Crystal	Symmetry	System	Functional	Remark	Result
hydrogenated amorphous silicon carbonitride (a-SiCN:H, 39 at.% H, Si36N22C28H54 cell)	-	reaction Si-C + CH3OH → Si-OCH3 + H-C of one molecule with one Si-C bond, at one 1.92 Å bond picked for a low transition state, with the attacked Si bonded to 2 N and 2 C, and the leaving C to 1 H and 3 Si at angles of 93°, 102° and 146° to the bond, with the molecule beside it, before it reacts	r2SCAN+rVV10	the glass is a bond-switching model	partial charge of the attacked silicon from Bader analysis 2.87 e; net atomic charge of the leaving C from Bader analysis -2.09 e; QTAIM charge of the molecule's O atom -1.17 e; transferred-H Bader charge 0.60 e
reaction Ru(acac)3(g) + [Al(N(CH3)2)3]2(g) → Ru(s) + 2 Al(N(CH3)2)2(acac)(g) + Hacac(g) + 2 CH3NCH2(g) + 1/2 H2(g)	-	Hacac: acetylacetone (enol), acac: acetylacetonate	ωB97M(2) with measured sublimation enthalpies	the same calculation in ωB97M-V missed its lab check	ΔH_rxn(298 K) 0.06 eV
MeSH adsorbed on bare NiSi(010), in the setting Pnma, whose b is the shortest axis	-	coverage 0.89 per nm², reacted: split into CH3S (on Si) and H (on Si), 1 S-H bond opened	rev-vdW-DF2	not checked against measurements; the thin slab distorts; the surface is metastable, as it has a lower form; other products may be lower	adsorption energy of the reacted state relative to the gas-phase molecule (negative if exothermic) -2.07 eV
a-SiO2 (4.1 OH/nm²)	-	bis(ethylcyclopentadienyl)ruthenium adsorbed on a full inhibitor layer of trimethoxy(propyl)silane (bound by Si(nPr)(OMe)3 + H* → SiC5H13O2* + CH4O; 2.8 per nm²), 1.45 nm² cell	HSE06-D3(BJ)//r2SCAN+rVV10	not checked against measurements; one patch of a glass that a learned potential made; the slab has a lower form	adsorption energy for molecular (undissociated) adsorption, negative if favorable -0.66 eV
a-In–Ga–Zn–O with cation ratio In:Ga:Zn = 4:1:1	-	O atom (bonded to 1 In, 1 Ga and 2 Zn; 2.36 Å from the defect) at an O vacancy (charge +2; the missing O was bonded to 3 In and 1 Zn; nearest metals In at 2.3 Å, In at 2.4 Å, In at 2.4 Å, Zn at 2.7 Å and Ga at 3.6 Å)	r²SCAN	not checked against measurements; a learned potential made the glass; includes a lasting rearrangement of the glass; without the cell's charged background, about 0.2 eV higher per unit of positive charge; with the core hole its sign may differ	initial-state O 1s core-level binding energy shift relative to the O average in the defect-free film 0.13 eV; change in the atom's initial-state O 1s binding energy on introducing the defect 0.45 eV
Al/Ir-terminated IrAl(110) with adsorbed Al(CH2CHCH2)I	-	-	rev-vdW-DF2	this method missed its lab check	E_f (vs. Al(s), CH4(g), HI(g), H2(g)) -0.54 eV
a-InGaZnO4 at a low density of 5.53 g/cm³	-	O atom (bonded to 1 In, 2 Ga and 1 Zn; 3.48 Å from the defect) at an O vacancy holding two H (charge 0; as two H on metals; the missing O was bonded to 2 In and 1 Zn; nearest metals In at 2.0 Å, Zn at 2.1 Å, In at 2.1 Å, Zn at 3.6 Å and Zn at 3.6 Å)	HSE06 on r2SCAN geometries	such values missed their lab check; a learned potential made the glass	C_Q(¹⁷O) -1.49 MHz
bulk solid phase of ZnCl2	Pna21	etch reaction ZnCl2(s) + 2 PMe3(g) → ZnCl2(PMe3)2(g)	rev-vdW-DF2//r2SCAN+rVV10	only r2SCAN+rVV10 has a lab check's verdict	energy change of the overall reaction per etched atom -0.59 eV
H interstitial near the amorphous Al2O3/amorphous In3GaZn2O8 interface	-	2.8 Å into the amorphous In3GaZn2O8 from interface 1, bonded to 1 O at charge +1, bonded to 1 In + 1 Zn at charge -1, Fermi level at the VBM of amorphous In3GaZn2O8, against H2 molecules	r²SCAN	one site in one model; not checked against measurements	E^f (q = 0) 2.00 eV; E^f (q = -1) 2.61 eV
the aqueous cleavage of the Si-O bond of Si(CH3)3-OSi(OH)3 (a cluster model of a silylated oxide or low-k film) by F⁻ with NH4⁺	-	3 further explicit waters, etchant at 1 mol/L, its parts already together, associative path	ωB97M-V/C-PCM//B3LYP-D4	this method missed its lab check; the change with temperature is unreliable	decadic logarithm of the Eyring–Polanyi rate per bond in s⁻¹ at 80 °C with the pre-formed etchant complex at 1 mol dm⁻³ -2.1
β-Si3N4(0001) with mixed NH2 (6.0 per nm²) and NH (6.0 per nm²) termination	-	reaction N-SiH2Cl* + NH3 → N-SiH2(NH2)* + HCl (co-reactant's ligand exchange; following N-H* + SiH2Cl2 → N-SiH2Cl* + HCl; the grafted Si is bonded to one NH of the surface), 1.50 nm² cell	transition-state theory on HSE06-D3(BJ)//r2SCAN+rVV10	r2SCAN+rVV10 missed its lab check on barriers; the products lie above the transition state	log10(k/s⁻¹) from the adsorbed state at 300 °C 7.0; log10(k/s⁻¹) from the adsorbed state at 400 °C 7.7
Si(111), with one H on each top Si atom	-	reaction Si-H* + InMe3 → Si-InMe2* + CH4 (ligand exchange on a hydrogen-ended surface), 1.15 nm² cell	rev-vdW-DF2//r2SCAN+rVV10	not checked against measurements	transition-state energy above the adsorbed reactants 1.05 eV; energy of the activated complex with the isolated reactants taken as zero 0.62 eV; reverse activation energy relative to the adsorbed products 2.00 eV; largest energy rise from any state to any later state along the reaction coordinate, including product desorption 1.05 eV